TaPd3 (R-3m) by r2SCAN meta-GGA => theoretical band gap 0.00 eV
Zr2AuZn (I4/mmm, tetragonal) by HSE06 hybrid DFT => theoretical band gap 0.00 eV
KAuSi2 (P4/mmm) by HSE06 hybrid DFT => theoretical band gap 0.81 eV
Ti2Al (Immm) by DFT (PBEsol) => theoretical band gap 0.00 eV
wurtzite BeO, -0.75% [0001] uniaxial strain by HSE06 hybrid DFT => theoretical band gap 9.56 eV [lab value: unstrained BeO (P63mc): band gap = 10.6 eV]
InAl3BiAs3 (Pm) by HSE06 hybrid DFT => theoretical band gap 0.81 eV
SiGe4C (I-4m2, tetragonal), 3 GPa by HISS (remark: doubtful) => theoretical band gap 0.40 eV
zinc-blende BeS (F-43m) by WC => theoretical band gap 2.97 eV [lab value: band gap = 5.5 eV]
ordered VW0.5Mo0.5 (Fm-3m, cubic), 3 GPa by r2SCAN+SOC => theoretical band gap 0.00 eV
Sc3Si (Pm-3m), on the lattice of Sc3Ga by HSE06 hybrid DFT => theoretical band gap 0.00 eV
PbZnO2 (Pnma, orthorhombic), 8 GPa by HSE06 hybrid DFT => theoretical band gap 2.63 eV
CsK2Cu3As2 (R-3m, rhombohedral) by EV93 => theoretical band gap 1.25 eV
AlB2As3 (Imm2) by DSH => theoretical band gap 1.16 eV
Ga3NP2 (I-4m2, tetragonal), -2% [001] uniaxial strain by revPBE0 => theoretical band gap 1.94 eV
TiSn2O6 (P-31m, trigonal), in the ZrSn2O6 lattice by vdW-DF3-opt1 => theoretical band gap 2.01 eV
Cd3Hg2Te5 (R3m) by SCAN0 => theoretical band gap 1.17 eV
BaPtIrGe2 (I-4m2, tetragonal) by r2SCAN+SOC => theoretical band gap 0.00 eV
BaMgAsH (P3m1) by HSE06 hybrid DFT => theoretical band gap 2.48 eV
CsCaCO3F (P-6m2) by evGW0@r2SCAN => theoretical band gap 7.20 eV
ScIr2In (Fm-3m, cubic), in the ScNi2In lattice by AM05+SOC => theoretical band gap 0.00 eV
Zr2InN (P63/mmc, hexagonal), biaxially strained by +1.5% in the (0001) plane by DFT (PBEsol) => theoretical band gap 0.00 eV
Mg2ZnSSe2 (P3m1, trigonal), in the Cd2ZnSSe2 lattice by DFT (PBEsol) => theoretical band gap 1.68 eV
SnHg3Se2Te2 (Fmm2, orthorhombic) by M06-SX => theoretical band gap 0.00 eV
Na2SrPbBr6 (R3, rhombohedral) by WC => theoretical band gap 3.83 eV
Cs2PdCl4 (P4/mmm) by DFT (PBEsol) => theoretical band gap 1.72 eV
SiSn (Cm), at 1.5 GPa by HSE06 hybrid DFT (remark: doubtful) => theoretical band gap 0.28 eV
AgIrS2 (R-3m, rhombohedral), in the NaIrS2 lattice by SCAN => theoretical band gap 0.66 eV
CdHgZn3S5 (R3m, rhombohedral) by DFT (PBEsol) => theoretical band gap 0.80 eV
Hg3SbAs2P3 (P31m, trigonal) by DFT-LDA (remark: doubtful: the gap is so narrow that the bands may be crossed or inverted) => theoretical band gap 0.06 eV
ordered Sn1.5Ge0.5O3 (R3, rhombohedral) by DFT-LDA => theoretical band gap 2.53 eV
K2MgH3F (Immm, orthorhombic), 1.5 GPa by DD-PBE0 => theoretical band gap 6.44 eV
ordered Mg0.75Cd0.25O (Cmmm, orthorhombic) by HSE06 hybrid DFT => theoretical band gap 3.99 eV